GaCo2Gd6 (space group No. 71)
functional: r2SCAN
net spin moment: 0.00 μB/atom

MnCaAs2O7 (space group No. 14)
functional: r2SCAN+U
net spin moment: 0.00 μB/atom

V5Na3Se10 (space group No. 1)
functional: r2SCAN
net spin moment: 0.44 μB/atom

Mn2Sr2P2N (space group No. 12)
functional: r2SCAN
net spin moment: 0.00 μB/atom

OsPuGeH2 (space group No. 63)
functional: r2SCAN
net spin moment: 0.00 μB/atom

Ir3Ag2O8 (space group No. 12)
functional: r2SCAN
net spin moment: 0.00 μB/atom

ordered Ba0.75Sr0.0625Ca0.1875 (space group No. 123)
functional: r2SCAN
net spin moment: 0.04 μB/atom

In2Ti6N (space group No. 139)
functional: r2SCAN
net spin moment: 0.30 μB/atom

CrFeTe4 (space group No. 10)
functional: r2SCAN+rVV10
net spin moment: 0.00 μB/atom

KMnTe2 (space group I-4m2)
functional: r2SCAN+rVV10
net spin moment: 1.00 μB/atom

RbFeZrS3 (space group Cmcm)
functional: r2SCAN
net spin moment: 0.50 μB/atom

CrAmI6 (space group C2/m)
functional: r2SCAN+U+rVV10
net spin moment: 1.12 μB/atom

VMgAc2O6 (space group No. 148)
functional: r2SCAN+U
net spin moment: 0.10 μB/atom

NpInNaBr6 (space group No. 163)
functional: r2SCAN+rVV10
net spin moment: 0.33 μB/atom

NiTlAsBr6 (space group No. 149)
functional: r2SCAN+U+rVV10
net spin moment: 0.00 μB/atom

AlLa2Si (space group No. 26)
functional: r2SCAN
net spin moment: 0.00 μB/atom